an O vacancy with added N near the interface of amorphous SiO2 on amorphous InGaZnO4 (model 2) (1.2 Å into the amorphous InGaZnO4 from interface 1) was studied in DFT (r2SCAN) (remark: one site in one model; one charge is only metastable; the glass itself may hold the carrier; the same calculation in HSE06 missed its lab check), where its thermodynamic transition level ε(0/-1) relative to the valence band maximum of amorphous InGaZnO4 equals 2.01 eV.